Relaxed structures from a DFT study of these cases:
- a 2-atom Al cluster on bare TaC(100)
- a single Al adatom on bare TaC(100)
- a 3-atom Al cluster on bare TaC(100)
- a 4-atom Al cluster on bare TaC(100)
- a 5-atom Al cluster on bare TaC(100)
- a 6-atom Al cluster on bare TaC(100)

They can include metastable forms and reference structures, such as a clean host or a free molecule. Learned potentials proposed many of the starting structures, and made any amorphous part.

A slab (Al3C52Ta52), relaxed in RPBE with the first 52 atoms held:
107
Lattice="11.3545 0 0 0 11.3545 0 0 0 25.2" pbc="T T F"
C 0 0 2
Ta 2.184 0.437 2
C 4.367 0.873 2
Ta 6.551 1.31 2
C 8.734 1.747 2
Ta 10.918 2.184 2
C 1.747 2.62 2
Ta 3.93 3.057 2
C 6.114 3.494 2
Ta 8.298 3.93 2
C 10.481 4.367 2
Ta 1.31 4.804 2
C 3.494 5.24 2
Ta 5.677 5.677 2
C 7.861 6.114 2
Ta 10.044 6.551 2
C 0.873 6.987 2
Ta 3.057 7.424 2
C 5.24 7.861 2
Ta 7.424 8.298 2
C 9.608 8.734 2
Ta 0.437 9.171 2
C 2.62 9.608 2
Ta 4.804 10.044 2
C 6.987 10.481 2
Ta 9.171 10.918 2
Ta 0 0 4.227
C 2.184 0.437 4.227
Ta 4.367 0.873 4.227
C 6.551 1.31 4.227
Ta 8.734 1.747 4.227
C 10.918 2.184 4.227
Ta 1.747 2.62 4.227
C 3.93 3.057 4.227
Ta 6.114 3.494 4.227
C 8.298 3.93 4.227
Ta 10.481 4.367 4.227
C 1.31 4.804 4.227
Ta 3.494 5.24 4.227
C 5.677 5.677 4.227
Ta 7.861 6.114 4.227
C 10.044 6.551 4.227
Ta 0.873 6.987 4.227
C 3.057 7.424 4.227
Ta 5.24 7.861 4.227
C 7.424 8.298 4.227
Ta 9.608 8.734 4.227
C 0.437 9.171 4.227
Ta 2.62 9.608 4.227
C 4.804 10.044 4.227
Ta 6.987 10.481 4.227
C 9.171 10.918 4.227
Ta 2.196 0.426 6.437
Ta 10.904 2.194 6.437
Ta 3.936 3.057 6.425
Ta 1.292 4.81 6.424
Ta 5.689 5.686 6.444
Ta 10.033 6.526 6.447
Ta 3.068 7.449 6.447
Ta 7.411 8.289 6.444
Ta 0.454 9.165 6.424
Ta 9.164 10.918 6.425
C 4.365 0.882 6.505
Ta 6.55 1.31 6.522
C 8.735 1.738 6.505
C 1.742 2.623 6.497
C 6.109 3.498 6.505
Ta 8.29 3.914 6.536
C 10.477 4.36 6.525
C 3.489 5.251 6.499
C 7.857 6.107 6.527
C 0.873 6.987 6.503
C 5.243 7.867 6.527
C 9.611 8.724 6.499
C 2.623 9.615 6.525
Ta 4.81 10.061 6.536
C 6.991 10.478 6.505
C 0.004 11.352 6.497
Ta 1.732 2.628 8.592
Ta 3.47 5.251 8.593
Ta 0.873 6.987 8.604
Ta 9.631 8.723 8.593
Ta 0.014 11.347 8.592
Ta 4.315 0.926 8.66
C 6.55 1.31 8.682
Ta 8.785 1.695 8.66
Ta 6.05 3.537 8.659
C 8.277 3.894 8.713
Ta 10.499 4.364 8.668
Ta 7.86 6.134 8.668
Ta 5.24 7.841 8.669
Ta 2.602 9.611 8.668
C 4.823 10.081 8.713
Ta 7.05 10.438 8.659
C 2.171 0.457 8.781
C 10.929 2.164 8.781
C 3.902 3.081 8.783
C 1.302 4.81 8.798
C 5.654 5.69 8.802
C 10.047 6.545 8.781
C 3.053 7.43 8.781
C 7.446 8.285 8.802
C 0.444 9.165 8.798
C 9.198 10.893 8.783
Al 6.55 1.31 10.714
Al 8.226 3.81 10.767
Al 4.874 10.164 10.766

A slab (Al3C52Ta52), relaxed in PBEsol with the first 52 atoms held:
107
Lattice="11.3545 0 0 0 11.3545 0 0 0 25.2" pbc="T T F"
C 0 0 2
Ta 2.184 0.437 2
C 4.367 0.873 2
Ta 6.551 1.31 2
C 8.734 1.747 2
Ta 10.918 2.184 2
C 1.747 2.62 2
Ta 3.93 3.057 2
C 6.114 3.494 2
Ta 8.298 3.93 2
C 10.481 4.367 2
Ta 1.31 4.804 2
C 3.494 5.24 2
Ta 5.677 5.677 2
C 7.861 6.114 2
Ta 10.044 6.551 2
C 0.873 6.987 2
Ta 3.057 7.424 2
C 5.24 7.861 2
Ta 7.424 8.298 2
C 9.608 8.734 2
Ta 0.437 9.171 2
C 2.62 9.608 2
Ta 4.804 10.044 2
C 6.987 10.481 2
Ta 9.171 10.918 2
Ta 0 0 4.227
C 2.184 0.437 4.227
Ta 4.367 0.873 4.227
C 6.551 1.31 4.227
Ta 8.734 1.747 4.227
C 10.918 2.184 4.227
Ta 1.747 2.62 4.227
C 3.93 3.057 4.227
Ta 6.114 3.494 4.227
C 8.298 3.93 4.227
Ta 10.481 4.367 4.227
C 1.31 4.804 4.227
Ta 3.494 5.24 4.227
C 5.677 5.677 4.227
Ta 7.861 6.114 4.227
C 10.044 6.551 4.227
Ta 0.873 6.987 4.227
C 3.057 7.424 4.227
Ta 5.24 7.861 4.227
C 7.424 8.298 4.227
Ta 9.608 8.734 4.227
C 0.437 9.171 4.227
Ta 2.62 9.608 4.227
C 4.804 10.044 4.227
Ta 6.987 10.481 4.227
C 9.171 10.918 4.227
Ta 2.197 0.426 6.397
Ta 10.903 2.194 6.397
Ta 3.935 3.058 6.386
Ta 1.29 4.808 6.386
Ta 5.689 5.688 6.401
Ta 10.033 6.525 6.405
Ta 3.068 7.45 6.404
Ta 7.411 8.287 6.401
Ta 0.456 9.167 6.387
Ta 9.165 10.917 6.386
C 0.004 -0.001 6.455
C 4.364 0.884 6.457
Ta 6.55 1.311 6.466
C 8.736 1.736 6.457
C 1.742 2.622 6.455
C 6.108 3.499 6.456
Ta 8.289 3.913 6.474
C 10.477 4.359 6.477
C 3.49 5.252 6.457
C 7.857 6.107 6.48
C 0.873 6.987 6.46
C 5.243 7.868 6.48
C 9.61 8.723 6.457
C 2.622 9.615 6.477
Ta 4.81 10.062 6.474
C 6.992 10.477 6.456
Ta 1.732 2.627 8.519
Ta 3.469 5.251 8.519
Ta 0.873 6.987 8.527
Ta 9.631 8.724 8.519
Ta 0.013 11.348 8.519
Ta 4.315 0.927 8.57
C 6.55 1.31 8.601
Ta 8.785 1.694 8.569
Ta 6.048 3.537 8.569
C 8.275 3.891 8.623
Ta 10.497 4.363 8.581
Ta 7.859 6.132 8.582
Ta 5.241 7.843 8.582
Ta 2.603 9.612 8.581
C 4.825 10.084 8.623
Ta 7.052 10.439 8.569
C 2.172 0.457 8.693
C 10.928 2.164 8.693
C 3.902 3.081 8.695
C 1.3 4.81 8.707
C 5.654 5.691 8.71
C 10.047 6.545 8.693
C 3.053 7.43 8.693
C 7.446 8.284 8.71
C 0.445 9.165 8.707
C 9.198 10.894 8.695
Al 6.551 1.31 10.596
Al 8.217 3.799 10.633
Al 4.884 10.176 10.633

A slab (Al3C52Ta52), relaxed in RPBE with the first 52 atoms held:
107
Lattice="11.3545 0 0 0 11.3545 0 0 0 25.2" pbc="T T F"
C 0 0 2
Ta 2.184 0.437 2
C 4.367 0.873 2
Ta 6.551 1.31 2
C 8.734 1.747 2
Ta 10.918 2.184 2
C 1.747 2.62 2
Ta 3.93 3.057 2
C 6.114 3.494 2
Ta 8.298 3.93 2
C 10.481 4.367 2
Ta 1.31 4.804 2
C 3.494 5.24 2
Ta 5.677 5.677 2
C 7.861 6.114 2
Ta 10.044 6.551 2
C 0.873 6.987 2
Ta 3.057 7.424 2
C 5.24 7.861 2
Ta 7.424 8.298 2
C 9.608 8.734 2
Ta 0.437 9.171 2
C 2.62 9.608 2
Ta 4.804 10.044 2
C 6.987 10.481 2
Ta 9.171 10.918 2
Ta 0 0 4.227
C 2.184 0.437 4.227
Ta 4.367 0.873 4.227
C 6.551 1.31 4.227
Ta 8.734 1.747 4.227
C 10.918 2.184 4.227
Ta 1.747 2.62 4.227
C 3.93 3.057 4.227
Ta 6.114 3.494 4.227
C 8.298 3.93 4.227
Ta 10.481 4.367 4.227
C 1.31 4.804 4.227
Ta 3.494 5.24 4.227
C 5.677 5.677 4.227
Ta 7.861 6.114 4.227
C 10.044 6.551 4.227
Ta 0.873 6.987 4.227
C 3.057 7.424 4.227
Ta 5.24 7.861 4.227
C 7.424 8.298 4.227
Ta 9.608 8.734 4.227
C 0.437 9.171 4.227
Ta 2.62 9.608 4.227
C 4.804 10.044 4.227
Ta 6.987 10.481 4.227
C 9.171 10.918 4.227
Ta 2.198 0.431 6.442
Ta 10.91 2.184 6.427
Ta 3.943 3.048 6.442
Ta 8.291 3.917 6.448
Ta 1.309 4.809 6.428
Ta 5.677 5.677 6.428
Ta 10.046 6.546 6.428
Ta 3.064 7.438 6.448
Ta 7.412 8.306 6.442
Ta 0.445 9.171 6.427
Ta 9.157 10.924 6.442
C 0 0 6.504
C 4.369 0.874 6.505
Ta 6.544 1.296 6.529
C 8.735 1.743 6.524
C 1.747 2.622 6.497
C 6.112 3.493 6.522
C 10.479 4.365 6.499
C 3.494 5.243 6.502
C 7.861 6.112 6.502
C 0.876 6.99 6.499
C 5.242 7.861 6.522
C 9.608 8.733 6.497
C 2.62 9.611 6.525
Ta 4.81 10.058 6.53
C 6.986 10.481 6.505
Ta 0 0 8.601
Ta 1.73 2.629 8.594
Ta 6.111 3.538 8.647
Ta 10.481 4.373 8.601
Ta 3.48 5.236 8.601
Ta 7.875 6.119 8.601
Ta 0.873 6.981 8.601
Ta 5.244 7.816 8.647
Ta 9.625 8.726 8.594
Ta 4.314 0.914 8.676
C 6.545 1.298 8.709
Ta 8.773 1.758 8.652
Ta 2.582 9.596 8.652
C 4.81 10.056 8.709
Ta 7.041 10.44 8.675
C 2.165 0.451 8.79
C 10.918 2.185 8.803
C 3.913 3.074 8.792
C 8.303 3.933 8.785
C 1.31 4.81 8.79
C 5.677 5.677 8.815
C 10.045 6.544 8.79
C 3.051 7.422 8.785
C 7.442 8.28 8.792
C 0.437 9.17 8.803
C 9.19 10.903 8.789
Al 6.513 1.238 10.725
Al 4.843 10.115 10.725
Al 5.654 0.015 12.916

A slab (Al3C52Ta52), relaxed in PBEsol with the first 52 atoms held:
107
Lattice="11.3545 0 0 0 11.3545 0 0 0 25.2" pbc="T T F"
C 0 0 2
Ta 2.184 0.437 2
C 4.367 0.873 2
Ta 6.551 1.31 2
C 8.734 1.747 2
Ta 10.918 2.184 2
C 1.747 2.62 2
Ta 3.93 3.057 2
C 6.114 3.494 2
Ta 8.298 3.93 2
C 10.481 4.367 2
Ta 1.31 4.804 2
C 3.494 5.24 2
Ta 5.677 5.677 2
C 7.861 6.114 2
Ta 10.044 6.551 2
C 0.873 6.987 2
Ta 3.057 7.424 2
C 5.24 7.861 2
Ta 7.424 8.298 2
C 9.608 8.734 2
Ta 0.437 9.171 2
C 2.62 9.608 2
Ta 4.804 10.044 2
C 6.987 10.481 2
Ta 9.171 10.918 2
Ta 0 0 4.227
C 2.184 0.437 4.227
Ta 4.367 0.873 4.227
C 6.551 1.31 4.227
Ta 8.734 1.747 4.227
C 10.918 2.184 4.227
Ta 1.747 2.62 4.227
C 3.93 3.057 4.227
Ta 6.114 3.494 4.227
C 8.298 3.93 4.227
Ta 10.481 4.367 4.227
C 1.31 4.804 4.227
Ta 3.494 5.24 4.227
C 5.677 5.677 4.227
Ta 7.861 6.114 4.227
C 10.044 6.551 4.227
Ta 0.873 6.987 4.227
C 3.057 7.424 4.227
Ta 5.24 7.861 4.227
C 7.424 8.298 4.227
Ta 9.608 8.734 4.227
C 0.437 9.171 4.227
Ta 2.62 9.608 4.227
C 4.804 10.044 4.227
Ta 6.987 10.481 4.227
C 9.171 10.918 4.227
Ta 2.197 0.43 6.4
Ta 10.908 2.183 6.387
Ta 3.943 3.051 6.4
Ta 8.291 3.915 6.405
Ta 1.308 4.809 6.388
Ta 5.677 5.677 6.388
Ta 10.046 6.545 6.389
Ta 3.063 7.44 6.404
Ta 7.41 8.304 6.4
Ta 0.445 9.171 6.387
Ta 9.156 10.924 6.4
C -0.001 0 6.46
C 4.366 0.877 6.458
Ta 6.543 1.292 6.472
C 8.734 1.742 6.475
C 1.747 2.621 6.455
C 6.112 3.493 6.474
C 10.478 4.364 6.457
C 3.493 5.245 6.459
C 7.86 6.11 6.459
C 0.875 6.99 6.457
C 5.241 7.862 6.474
C 9.606 8.733 6.455
C 2.619 9.612 6.476
Ta 4.81 10.063 6.472
C 6.987 10.477 6.458
Ta -0.001 0 8.524
Ta 1.729 2.628 8.518
Ta 10.48 4.373 8.523
Ta 3.478 5.235 8.524
Ta 7.875 6.119 8.524
Ta 0.873 6.981 8.523
Ta 9.625 8.727 8.518
Ta 4.313 0.915 8.588
C 6.545 1.299 8.619
Ta 8.771 1.758 8.566
Ta 6.109 3.538 8.562
Ta 5.244 7.817 8.562
Ta 2.582 9.597 8.566
C 4.808 10.056 8.619
Ta 7.04 10.44 8.588
C 2.165 0.452 8.698
C 10.916 2.185 8.709
C 3.913 3.074 8.7
C 8.303 3.932 8.693
C 1.309 4.81 8.698
C 5.677 5.677 8.718
C 10.044 6.544 8.698
C 3.051 7.423 8.693
C 7.441 8.281 8.699
C 0.437 9.17 8.709
C 9.188 10.903 8.698
Al 6.508 1.234 10.601
Al 4.846 10.12 10.601
Al 5.674 0.002 12.753

A slab (Al4C52Ta52), relaxed in r2SCAN+rVV10 with the first 52 atoms held:
108
Lattice="11.3545 0 0 0 11.3545 0 0 0 25.2" pbc="T T F"
C 0 0 2
Ta 2.184 0.437 2
C 4.367 0.873 2
Ta 6.551 1.31 2
C 8.734 1.747 2
Ta 10.918 2.184 2
C 1.747 2.62 2
Ta 3.93 3.057 2
C 6.114 3.494 2
Ta 8.298 3.93 2
C 10.481 4.367 2
Ta 1.31 4.804 2
C 3.494 5.24 2
Ta 5.677 5.677 2
C 7.861 6.114 2
Ta 10.044 6.551 2
C 0.873 6.987 2
Ta 3.057 7.424 2
C 5.24 7.861 2
Ta 7.424 8.298 2
C 9.608 8.734 2
Ta 0.437 9.171 2
C 2.62 9.608 2
Ta 4.804 10.044 2
C 6.987 10.481 2
Ta 9.171 10.918 2
Ta 0 0 4.227
C 2.184 0.437 4.227
Ta 4.367 0.873 4.227
C 6.551 1.31 4.227
Ta 8.734 1.747 4.227
C 10.918 2.184 4.227
Ta 1.747 2.62 4.227
C 3.93 3.057 4.227
Ta 6.114 3.494 4.227
C 8.298 3.93 4.227
Ta 10.481 4.367 4.227
C 1.31 4.804 4.227
Ta 3.494 5.24 4.227
C 5.677 5.677 4.227
Ta 7.861 6.114 4.227
C 10.044 6.551 4.227
Ta 0.873 6.987 4.227
C 3.057 7.424 4.227
Ta 5.24 7.861 4.227
C 7.424 8.298 4.227
Ta 9.608 8.734 4.227
C 0.437 9.171 4.227
Ta 2.62 9.608 4.227
C 4.804 10.044 4.227
Ta 6.987 10.481 4.227
C 9.171 10.918 4.227
Ta 2.191 0.452 6.409
Ta 10.919 2.2 6.415
C 6.114 3.494 6.431
Ta 1.308 4.787 6.415
Ta 10.037 6.535 6.409
Ta 3.073 7.417 6.409
Ta 7.408 8.299 6.415
Ta 0.437 9.171 6.383
Ta 4.82 10.043 6.416
Ta 9.156 10.925 6.409
C 0 0.002 6.475
C 4.366 0.874 6.477
Ta 6.541 1.311 6.475
C 8.733 1.745 6.477
C 1.748 2.62 6.502
Ta 3.931 3.067 6.475
Ta 8.296 3.92 6.475
C 10.48 4.367 6.502
C 3.495 5.242 6.477
Ta 5.687 5.676 6.475
C 7.862 6.113 6.477
C 0.874 6.985 6.475
C 5.24 7.86 6.502
C 9.605 8.734 6.475
C 2.623 9.608 6.475
C 6.988 10.482 6.502
Ta 0.86 6.998 8.546
Ta 9.618 8.747 8.546
Ta 2.61 9.594 8.546
Ta 0.013 11.344 8.546
Ta 4.333 0.816 8.598
C 6.548 1.316 8.635
Ta 8.792 1.712 8.598
Ta 1.729 2.609 8.618
C 3.937 3.059 8.635
Ta 6.114 3.494 8.565
C 8.291 3.928 8.635
Ta 10.498 4.378 8.618
Ta 3.436 5.275 8.598
C 5.68 5.671 8.635
Ta 7.895 6.172 8.598
Ta 5.229 7.878 8.618
Ta 6.998 10.463 8.618
C 2.179 0.423 8.717
C 10.93 2.171 8.735
C 1.298 4.816 8.735
C 10.049 6.564 8.717
C 3.043 7.429 8.717
C 7.436 8.31 8.735
C 0.437 9.171 8.717
C 4.792 10.032 8.735
C 9.185 10.913 8.717
Al 6.526 1.439 10.661
Al 4.059 3.082 10.661
Al 8.169 3.905 10.661
Al 5.702 5.548 10.661

A slab (Al4C52Ta52), relaxed in r2SCAN+rVV10 with the first 52 atoms held:
108
Lattice="11.3545 0 0 0 11.3545 0 0 0 25.2" pbc="T T F"
C 0 0 2
Ta 2.184 0.437 2
C 4.367 0.873 2
Ta 6.551 1.31 2
C 8.734 1.747 2
Ta 10.918 2.184 2
C 1.747 2.62 2
Ta 3.93 3.057 2
C 6.114 3.494 2
Ta 8.298 3.93 2
C 10.481 4.367 2
Ta 1.31 4.804 2
C 3.494 5.24 2
Ta 5.677 5.677 2
C 7.861 6.114 2
Ta 10.044 6.551 2
C 0.873 6.987 2
Ta 3.057 7.424 2
C 5.24 7.861 2
Ta 7.424 8.298 2
C 9.608 8.734 2
Ta 0.437 9.171 2
C 2.62 9.608 2
Ta 4.804 10.044 2
C 6.987 10.481 2
Ta 9.171 10.918 2
Ta 0 0 4.227
C 2.184 0.437 4.227
Ta 4.367 0.873 4.227
C 6.551 1.31 4.227
Ta 8.734 1.747 4.227
C 10.918 2.184 4.227
Ta 1.747 2.62 4.227
C 3.93 3.057 4.227
Ta 6.114 3.494 4.227
C 8.298 3.93 4.227
Ta 10.481 4.367 4.227
C 1.31 4.804 4.227
Ta 3.494 5.24 4.227
C 5.677 5.677 4.227
Ta 7.861 6.114 4.227
C 10.044 6.551 4.227
Ta 0.873 6.987 4.227
C 3.057 7.424 4.227
Ta 5.24 7.861 4.227
C 7.424 8.298 4.227
Ta 9.608 8.734 4.227
C 0.437 9.171 4.227
Ta 2.62 9.608 4.227
C 4.804 10.044 4.227
Ta 6.987 10.481 4.227
C 9.171 10.918 4.227
Ta 2.176 0.421 6.408
Ta 6.566 1.303 6.408
Ta 10.903 2.185 6.414
Ta 3.93 3.057 6.383
Ta 8.312 3.929 6.414
Ta 1.295 4.811 6.408
Ta 5.685 5.692 6.408
Ta 3.058 7.439 6.414
C 9.608 8.734 6.43
Ta 4.802 10.03 6.414
C 0 0 6.476
C 4.367 0.871 6.475
C 8.735 1.746 6.502
C 1.745 2.62 6.475
C 6.116 3.494 6.475
C 10.481 4.368 6.502
C 3.494 5.242 6.475
C 7.861 6.114 6.476
Ta 10.037 6.552 6.475
C 0.873 6.987 6.476
C 5.241 7.861 6.501
Ta 7.426 8.305 6.475
Ta 0.435 9.164 6.475
C 2.62 9.607 6.502
C 6.988 10.481 6.476
Ta 9.178 10.916 6.475
Ta 4.353 0.885 8.546
Ta 1.759 2.635 8.546
Ta 6.102 3.479 8.546
Ta 3.508 5.229 8.546
Ta 0.037 0.059 8.597
Ta 8.723 1.765 8.617
Ta 10.492 4.349 8.617
Ta 7.824 6.054 8.597
C 10.042 6.557 8.636
Ta 0.933 6.95 8.597
Ta 5.222 7.85 8.617
C 7.431 8.3 8.636
Ta 9.607 8.734 8.564
C 0.43 9.168 8.636
Ta 2.639 9.618 8.617
Ta 6.928 10.518 8.597
C 9.174 10.911 8.636
C 2.188 0.449 8.719
C 6.538 1.315 8.719
C 10.929 2.195 8.737
C 3.93 3.057 8.721
C 8.286 3.919 8.737
C 1.322 4.799 8.719
C 5.672 5.665 8.719
C 3.068 7.412 8.737
C 4.792 10.056 8.737
Al 10.019 6.68 10.661
Al 7.554 8.323 10.661
Al 0.307 9.145 10.661
Al 9.196 10.788 10.661

A slab (Al4C52Ta52), relaxed in r2SCAN+rVV10 with the first 52 atoms held:
108
Lattice="11.3545 0 0 0 11.3545 0 0 0 25.2" pbc="T T F"
C 0 0 2
Ta 2.184 0.437 2
C 4.367 0.873 2
Ta 6.551 1.31 2
C 8.734 1.747 2
Ta 10.918 2.184 2
C 1.747 2.62 2
Ta 3.93 3.057 2
C 6.114 3.494 2
Ta 8.298 3.93 2
C 10.481 4.367 2
Ta 1.31 4.804 2
C 3.494 5.24 2
Ta 5.677 5.677 2
C 7.861 6.114 2
Ta 10.044 6.551 2
C 0.873 6.987 2
Ta 3.057 7.424 2
C 5.24 7.861 2
Ta 7.424 8.298 2
C 9.608 8.734 2
Ta 0.437 9.171 2
C 2.62 9.608 2
Ta 4.804 10.044 2
C 6.987 10.481 2
Ta 9.171 10.918 2
Ta 0 0 4.227
C 2.184 0.437 4.227
Ta 4.367 0.873 4.227
C 6.551 1.31 4.227
Ta 8.734 1.747 4.227
C 10.918 2.184 4.227
Ta 1.747 2.62 4.227
C 3.93 3.057 4.227
Ta 6.114 3.494 4.227
C 8.298 3.93 4.227
Ta 10.481 4.367 4.227
C 1.31 4.804 4.227
Ta 3.494 5.24 4.227
C 5.677 5.677 4.227
Ta 7.861 6.114 4.227
C 10.044 6.551 4.227
Ta 0.873 6.987 4.227
C 3.057 7.424 4.227
Ta 5.24 7.861 4.227
C 7.424 8.298 4.227
Ta 9.608 8.734 4.227
C 0.437 9.171 4.227
Ta 2.62 9.608 4.227
C 4.804 10.044 4.227
Ta 6.987 10.481 4.227
C 9.171 10.918 4.227
Ta 2.202 0.433 6.392
Ta 10.904 2.187 6.378
Ta 3.952 3.054 6.406
Ta 8.288 3.907 6.407
Ta 1.325 4.829 6.408
Ta 5.661 5.675 6.398
Ta 10.063 6.553 6.382
Ta 7.41 8.311 6.391
Ta 0.45 9.159 6.405
Ta 9.147 10.932 6.405
C 11.35 0.002 6.471
C 4.367 0.87 6.51
Ta 6.544 1.296 6.507
C 8.734 1.743 6.496
C 1.751 2.628 6.476
C 6.114 3.494 6.497
C 10.484 4.37 6.474
C 3.497 5.241 6.497
C 7.864 6.109 6.469
C 0.877 6.995 6.496
Ta 3.065 7.441 6.49
C 5.243 7.863 6.471
C 9.607 8.738 6.475
C 2.62 9.614 6.472
Ta 4.801 10.042 6.508
C 6.983 10.477 6.512
Ta 11.338 0.008 8.536
Ta 1.733 2.622 8.539
Ta 10.486 4.372 8.542
Ta 7.887 6.109 8.533
Ta 9.614 8.735 8.542
C 6.537 1.283 8.624
Ta 8.766 1.764 8.61
Ta 6.125 3.531 8.61
Ta 3.493 5.208 8.607
Ta 0.849 6.984 8.609
C 3.068 7.444 8.604
Ta 5.297 7.806 8.602
Ta 2.552 9.648 8.604
C 2.16 0.455 8.722
Ta 4.332 0.902 8.657
C 10.918 2.193 8.726
C 3.914 3.069 8.736
C 8.315 3.945 8.694
C 1.307 4.802 8.701
C 5.703 5.665 8.73
C 10.052 6.549 8.725
C 7.444 8.28 8.721
C 0.417 9.19 8.715
C 4.797 10.035 8.66
Ta 7.02 10.452 8.661
C 9.182 10.906 8.718
Al 6.681 1.486 10.612
Al 3.077 7.471 10.605
Al 4.612 9.76 10.658
Al 5.69 11.309 12.401

A slab (Al4C52Ta52), relaxed in r2SCAN+rVV10 with the first 52 atoms held:
108
Lattice="11.3545 0 0 0 11.3545 0 0 0 25.2" pbc="T T F"
C 0 0 2
Ta 2.184 0.437 2
C 4.367 0.873 2
Ta 6.551 1.31 2
C 8.734 1.747 2
Ta 10.918 2.184 2
C 1.747 2.62 2
Ta 3.93 3.057 2
C 6.114 3.494 2
Ta 8.298 3.93 2
C 10.481 4.367 2
Ta 1.31 4.804 2
C 3.494 5.24 2
Ta 5.677 5.677 2
C 7.861 6.114 2
Ta 10.044 6.551 2
C 0.873 6.987 2
Ta 3.057 7.424 2
C 5.24 7.861 2
Ta 7.424 8.298 2
C 9.608 8.734 2
Ta 0.437 9.171 2
C 2.62 9.608 2
Ta 4.804 10.044 2
C 6.987 10.481 2
Ta 9.171 10.918 2
Ta 0 0 4.227
C 2.184 0.437 4.227
Ta 4.367 0.873 4.227
C 6.551 1.31 4.227
Ta 8.734 1.747 4.227
C 10.918 2.184 4.227
Ta 1.747 2.62 4.227
C 3.93 3.057 4.227
Ta 6.114 3.494 4.227
C 8.298 3.93 4.227
Ta 10.481 4.367 4.227
C 1.31 4.804 4.227
Ta 3.494 5.24 4.227
C 5.677 5.677 4.227
Ta 7.861 6.114 4.227
C 10.044 6.551 4.227
Ta 0.873 6.987 4.227
C 3.057 7.424 4.227
Ta 5.24 7.861 4.227
C 7.424 8.298 4.227
Ta 9.608 8.734 4.227
C 0.437 9.171 4.227
Ta 2.62 9.608 4.227
C 4.804 10.044 4.227
Ta 6.987 10.481 4.227
C 9.171 10.918 4.227
Ta 2.183 0.42 6.384
Ta 6.557 1.333 6.398
Ta 10.902 2.195 6.405
Ta 3.941 3.069 6.397
Ta 1.301 4.82 6.399
Ta 10.049 6.536 6.409
Ta 7.418 8.283 6.397
Ta 0.462 9.157 6.409
Ta 4.793 10.033 6.406
Ta 9.176 10.931 6.386
C 4.367 0.873 6.484
C 8.73 1.747 6.489
C 1.741 2.62 6.469
C 6.107 3.496 6.507
Ta 8.277 3.941 6.503
C 10.475 4.369 6.496
C 3.491 5.238 6.475
Ta 5.675 5.678 6.498
C 7.859 6.118 6.487
C 0.876 6.984 6.498
Ta 3.071 7.418 6.495
C 5.244 7.861 6.472
C 9.616 8.735 6.473
C 2.628 9.607 6.498
C 6.99 10.487 6.469
C 0.002 11.353 6.473
Ta 0.005 -0.001 8.542
Ta 1.743 2.597 8.535
Ta 9.612 8.756 8.541
Ta 6.995 10.498 8.536
Ta 4.367 0.868 8.554
Ta 8.747 1.714 8.582
C 8.275 3.937 8.649
Ta 10.508 4.355 8.604
Ta 3.438 5.184 8.601
C 5.669 5.685 8.647
Ta 7.895 6.172 8.621
Ta 0.846 6.989 8.61
C 3.081 7.414 8.617
Ta 5.281 7.926 8.603
Ta 2.62 9.63 8.612
C 2.182 0.431 8.727
C 6.545 1.298 8.711
C 10.919 2.174 8.711
C 3.904 3.038 8.721
Ta 6.075 3.454 8.665
C 1.294 4.782 8.726
C 10.055 6.571 8.731
C 7.444 8.324 8.724
C 0.436 9.177 8.706
C 4.823 10.062 8.716
C 9.18 10.921 8.722
Al 8.287 3.998 10.65
Al 3.143 7.38 10.62
Al 5.507 5.79 10.662
Al 6.037 3.512 11.892

A slab (Al4C52Ta52), relaxed in RPBE with the first 52 atoms held:
108
Lattice="11.3545 0 0 0 11.3545 0 0 0 25.2" pbc="T T F"
C 0 0 2
Ta 2.184 0.437 2
C 4.367 0.873 2
Ta 6.551 1.31 2
C 8.734 1.747 2
Ta 10.918 2.184 2
C 1.747 2.62 2
Ta 3.93 3.057 2
C 6.114 3.494 2
Ta 8.298 3.93 2
C 10.481 4.367 2
Ta 1.31 4.804 2
C 3.494 5.24 2
Ta 5.677 5.677 2
C 7.861 6.114 2
Ta 10.044 6.551 2
C 0.873 6.987 2
Ta 3.057 7.424 2
C 5.24 7.861 2
Ta 7.424 8.298 2
C 9.608 8.734 2
Ta 0.437 9.171 2
C 2.62 9.608 2
Ta 4.804 10.044 2
C 6.987 10.481 2
Ta 9.171 10.918 2
Ta 0 0 4.227
C 2.184 0.437 4.227
Ta 4.367 0.873 4.227
C 6.551 1.31 4.227
Ta 8.734 1.747 4.227
C 10.918 2.184 4.227
Ta 1.747 2.62 4.227
C 3.93 3.057 4.227
Ta 6.114 3.494 4.227
C 8.298 3.93 4.227
Ta 10.481 4.367 4.227
C 1.31 4.804 4.227
Ta 3.494 5.24 4.227
C 5.677 5.677 4.227
Ta 7.861 6.114 4.227
C 10.044 6.551 4.227
Ta 0.873 6.987 4.227
C 3.057 7.424 4.227
Ta 5.24 7.861 4.227
C 7.424 8.298 4.227
Ta 9.608 8.734 4.227
C 0.437 9.171 4.227
Ta 2.62 9.608 4.227
C 4.804 10.044 4.227
Ta 6.987 10.481 4.227
C 9.171 10.918 4.227
Ta 2.177 0.423 6.441
Ta 6.564 1.303 6.441
Ta 10.905 2.184 6.447
Ta 3.93 3.057 6.413
Ta 8.31 3.93 6.447
Ta 1.297 4.811 6.441
Ta 5.684 5.69 6.441
Ta 3.058 7.437 6.447
Ta 4.803 10.032 6.447
C 0 0 6.505
C 4.367 0.873 6.5
C 8.734 1.747 6.529
C 1.746 2.621 6.5
C 6.115 3.493 6.5
C 10.481 4.367 6.529
C 3.494 5.241 6.5
C 7.86 6.114 6.505
Ta 10.038 6.551 6.508
C 0.874 6.987 6.505
C 5.24 7.861 6.529
Ta 7.424 8.303 6.508
C 9.608 8.734 6.463
Ta 0.437 9.165 6.508
C 2.62 9.607 6.529
C 6.987 10.482 6.505
Ta 9.177 10.918 6.508
Ta 4.355 0.884 8.599
Ta 1.757 2.632 8.599
Ta 6.103 3.482 8.599
Ta 3.506 5.23 8.599
Ta 9.608 8.734 8.62
Ta 0.034 0.054 8.652
Ta 8.724 1.765 8.671
Ta 10.491 4.349 8.671
Ta 7.827 6.06 8.652
C 10.041 6.557 8.704
Ta 0.927 6.954 8.652
Ta 5.222 7.851 8.671
C 7.43 8.3 8.704
C 0.43 9.168 8.704
Ta 2.639 9.618 8.671
Ta 6.934 10.515 8.652
C 9.174 10.911 8.704
C 2.19 0.448 8.787
C 6.539 1.316 8.787
C 10.929 2.194 8.806
C 3.93 3.057 8.787
C 8.286 3.92 8.806
C 1.322 4.798 8.787
C 5.671 5.665 8.787
C 3.067 7.413 8.806
C 4.793 10.056 8.806
Al 10.023 6.659 10.77
Al 7.532 8.319 10.77
Al 0.328 9.15 10.77
Al 9.192 10.809 10.77
